Ba2Cu2CoO2S2 (space group No. 139) / PBEsol / computed band gap E_g: 0.00 eV
Ba2Ca7 (space group P-31m), Hf substituting for Ca (next to 6 Ba and 6 Ca), 14.3% Hf / WC / DOS near E_F (about ±0.4 eV): 1.421 states/eV per atom
Ca2LaYGa4Si4 (space group No. 12) / r2SCAN / heat of formation: -0.62 eV atom⁻¹
TaW7 (space group No. 123), Zr atom occupying a Ta lattice site, 1 out of 4 / r2SCAN / substitution energy E_sub: 0.74 eV